Calculated properties

HfO$_{2}$(-111) (monoclinic, clean surface), surface Hf atom (bonded to 6 O, and to 2 C of the adsorbate; 1.1 Å below the adsorbate-free surface's top heavy atom) beside intact adsorbed C2H4, coverage 0.76 per nm²
functional: r²SCAN on r²SCAN+rVV10 geometries
Bader charge of Hf (ground state): 2.62 e
Bader charge of Hf (with the core hole, counting its charge): 2.73 e